r2SCAN+D3 run on NbAsO4 (P2_1/c) finished: calculated least direct gap = 2.67 eV
DFT (r2SCAN) run on Fe3Co (P4/mmm) finished: magnetic moment = 2.4 μB per atom; vs observed: Fe3Co (phase not stated): saturation moment per atom 2.5 μB (approximate peak value of Fe-Co alloys near this composition)
DFT (r2SCAN) run on NaMgScMoO6 (C2) finished: density = 3.48 g/cm³, energy above competing phases = 166 meV/atom, cohesive energy = 5.58 eV/atom
DFT (r2SCAN) run on Na3Sr2CaIn3O9 (C2) finished: formation energy = -2.3 eV per atom
DFT (LDA) run on GeSe (Pnma) finished: bulk modulus = 34 GPa
DFT (r2SCAN) run on Ir2TaGa (Fm-3m) finished: largest atomic moment = 0.71 μB, magnetisation = 0.34 T, size of the spin polarisation at Fermi level = 3 %, lead of parallel spins over the best other order = 26 meV per magnetic atom
DFT (r2SCAN) run on (100) Sr2GaNbO6 surface (I4/m) finished: surface energy = 1.3 J/m²
DFT (r2SCAN) run on Mg31Zn8RuO40 (Cmmm) finished: volume = 9 Å³ per atom
DFT (r2SCAN) run on OsBeSi (Fdd2) finished: shear modulus = 169 GPa, Young's modulus = 416 GPa
r2SCAN+rVV10 run on AcCuAs2 (P2_1/m) finished: magnetic moment = 0.0 μB per atom
an optimally tuned hybrid (PBE-based) run on Hg9O2F14 (P-3) finished: tuned share of exact exchange at short range = 17.4 %, spread of the Wannier function that it's tuned on = 1.25 Å²
DFT (r2SCAN) run on Nb4N5 (I4/m) finished: density = 7.24 g/cm³, energy above competing phases = 26 meV/atom, cohesive energy = 6.75 eV/atom, states at Fermi level = 0.20 per eV per atom
DFT (r2SCAN) run on TiV2Tc2 (I4/mmm) finished: formation energy = -0.5 eV per atom
r2SCAN+U+rVV10 run on (21-30) copper germanate surface (P-62m) finished: surface energy = 0.3 J/m²
r2SCAN+rVV10 run on Cs2AgH2I2F3 (C2) finished: volume = 25 Å³ per atom
DFT (r2SCAN) run on Ni6ZnAl (Fm-3m) finished: largest atomic moment = 0.45 μB, magnetisation = 0.31 T, size of the spin polarisation at Fermi level = 57 %, lead of parallel spins over the best other order = 42.9 meV per magnetic atom
r2SCAN+rVV10 run on Sb5Se5S2 (C2/m) finished: volume = 27 Å³ per atom
r2SCAN+rVV10 run on Ba4SrNiBi2 (Pbam) (remark: the magnetic order is undecided) finished: magnetic moment = 0.1 μB per atom
hybrid DFT (HSE06) run on Cu3MgGaSnO6 (C2) finished: calculated least direct gap = 2.32 eV, calculated band gap with spin-orbit coupling = 2.31 eV
r2SCAN+rVV10 run on ZrSiTe (P4/nmm) finished: density = 6.12 g/cm³, energy above competing phases = -46 meV/atom, cohesive energy = 5.35 eV/atom, states at Fermi level = 0.21 per eV per atom; vs observed: density 6.309 g/cm³ (tetragonal, X-ray density from lattice parameters)
DFT (r2SCAN) run on ε-iron monosilicide (P2_13) finished: formation energy = -0.3 eV per atom; vs observed: formation enthalpy -78.9 kJ/mol, or -0.409 eV/atom (298 K)
DFT (r2SCAN) run on PbCeGe2O8 (I-4) finished: shear modulus = 53 GPa, Young's modulus = 144 GPa
hybrid DFT (HSE06) run on luzonite-type In0.25Ga0.75P finished: calculated least direct gap = 2.04 eV, calculated band gap with spin-orbit coupling = 2.00 eV, density = 4.30 g/cm³, energy above competing phases = 24 meV/atom
r2SCAN+rVV10 run on Mo3OsIr3 (P6_3/m) finished: magnetic moment = 0.0 μB per atom